DFT results

compound  symmetry  functional  ρ [g/cm3]  E_hull (compound itself excluded from the hull) [meV atom⁻¹]  cohesive energy per atom [eV per atom]  D(EF) [per eV per atom]
CsNb3Te6  P-1, no. 2  DFT (r2SCAN)  5.43  5  4.06  0.28